GaN [P63mc], Fe on Ga's site at the threading screw (c-type) dislocation, Burgers vector [0001], line along [0001], lowest core structure found, one defect per 10.4 Å of line by DFT-r2SCAN (remark: an electronic state is unsure) -> dNN(Fe), bulk, q = 0 1.97 Å, Löwdin atomic charge on Fe in the bulk (q = 0) 1.57 e, Hirshfeld magnetic moment of Fe in the bulk in charge state 0 3.91 μB, bulk defect relaxation volume (q = 0) 0.9 Å3
Si [Fd-3m], interstitial Fe at the Lomer edge dislocation, Burgers vector 1/2⟨110⟩, line along ⟨110⟩, glide plane (001), core structure: 5/7 ring, one defect per 15.4 Å of line by DFT-r2SCAN (remark: the crystal between the cell's cores is strongly sheared) -> dNN(Fe), bulk, q = +1 2.41 Å, Löwdin atomic charge on Fe in the bulk (q = +1) 0.77 e, Hirshfeld magnetic moment of Fe in the bulk in charge state +1 2.46 μB